In7GaP8 (F-43m), interstitial H, in the growth that favours it most by r²SCAN+rVV10 with HSE06 band edges -> formation energy with Fermi level at valence band top (charge +1) 0.78 eV, formation energy with Fermi level at valence band top (charge -1) 3.14 eV